Formula, Case, Functional, Remark, Result
"Sn adatom on a free-standing 1T-ZrS₂ monolayer with a nearest-neighbour S divacancy across the layer, one vacancy in the top and one in the bottom face", at the top of the penetration barrier, r2SCAN+rVV10, -, perpendicular distance from the mid-plane of the sheet 0.00 Å; Bader partial charge of tin -0.45 e; distance of closest approach between Sn and Zr atoms 2.70 Å; energy cost of deforming the sheet 1.66 eV
single S atom on freestanding graphene with a pore formed by removing one C₆ ring and replacing the 6 edge atoms with N, atom at the site where it lands, r2SCAN+rVV10, -, perpendicular distance to the sheet mid-plane 0.02 Å; AIM atomic charge q(S) 0.56 e; magnetic moment in the PAW sphere of S 0.52 μB; nearest-neighbour S(guest)–N(sheet) separation 1.72 Å; largest shift in position of a sheet atom 0.05 Å
"single K atom on free-standing graphene with a divacancy, 4 rim atoms replaced by N and O in turn", at the relaxed adatom position, r2SCAN+rVV10, this method missed its lab check, perpendicular distance from the mid-plane of the sheet 1.86 Å
one Ca atom on free-standing graphene with a divacancy whose 4 rim atoms each carry one H, at the transition state for passing through, r2SCAN+rVV10, -, perpendicular distance from the mid-plane of the sheet 0.00 Å; Bader partial charge of calcium 1.48 e; distance of closest approach between Ca and H atoms 2.21 Å; distance of closest approach between Ca and C atoms 2.33 Å; energy cost of deforming the sheet 2.99 eV